First-principles data

With PBEsol, we obtain for a Hf-for-Zr substitution (next to 2 Al, 3 Pb and 6 Zr) in Zr4AlPb (P-6m2, #187) (1/24 substitution) a substitution energy of 0.28 eV. Calculations on a N-for-S substitution (site 3 of 3) in Sn2S3Se (Imm2, #44) (1/12 substitution) with PBE yield a substitution energy of 2.71 eV.